First-principles data

compound, space group, system, method, remark, result
monoclinic ScVAs2O8, C2/m, -, GGA-PBEsol, -, cell volume per atom 12.1 Å³/atom
tetragonal La4YGa5, P4/mmm, "(110) slab, 7.8 Å thick layer", HSE, doubtful: it includes the strain energy of another functional's geometry, surface energy per unit area 1.02 J m⁻²
triclinic Cs2Bi2O5, P1, -, DD-r2SCANH, -, calculated largest E_g near the Fermi energy 3.445 eV; calculated gap between the highest occupied and lowest unoccupied levels 3.445 eV
LaAg5Zn7, C2, "neutral Zn vacancy (next to 4 Ag, 2 La and 6 Zn), 26-atom cell", GGA-PBEsol, -, DOS within ~0.4 eV of E_F 0.395 states/eV per atom
tetragonal Cs2HfCl5I, I4mm, -, PET-OMat-S+D3(BJ) (machine-learned potential), -, stiffness matrix element C44 7.76 GPa; ω_max(Γ) of the simulation cell 311.6 cm^-1; ν_H 0.283; polycrystalline longitudinal sound velocity 2.197 km s⁻¹; v_t (polycrystal) 1.208 km s⁻¹; θ_D^el 123.7 K
monoclinic In3Ga2AlSb6, Pm, "Si incorporated on the Sb sublattice (Si_{Sb}) (next to 1 Ga and 3 In), on 1 of 12 sublattice sites", BEEF-vdW, -, ΔE_sub 0.97 eV
LiGaS2, I-42d, -, r²SCAN, -, stiffness matrix element C33 68.36 GPa; stiffness matrix element C44 36.92 GPa; ω_max(Γ) of the simulation cell 381.7 cm^-1; ν_H 0.292; polycrystalline longitudinal sound velocity 5.259 km s⁻¹; v_t (polycrystal) 2.852 km s⁻¹
monoclinic CaMg2Zn9, C2/m, "(100) slab, 4.2 Å thick layer", HSEsol, -, electron work function 3.99 eV
tetragonal MgRu2Ge2, P4/mbm, "neutral Mg-on-Ru antisite defect (Mg_{Ru}), 30-atom supercell, referenced to the pure elements", r²SCAN, -, E_form 1.12 eV
tetragonal CrCo4Ga3, P4/mmm, "neutral Co-on-Cr antisite defect (Co_{Cr}), 32-atom supercell, referenced to the pure elements", r²SCAN, -, E_form -0.10 eV
monoclinic Pd7ZnAs2Te2, C2/m, "Ni incorporated on the Pd sublattice (Ni_{Pd}) (6-fold site), on 1 of 28 sublattice sites", r²SCAN, -, ΔE_sub 0.39 eV
trigonal CoPdSb2, P-3m1, -, LDA, -, DOS within ~0.4 eV of E_F 0.651 states/eV per atom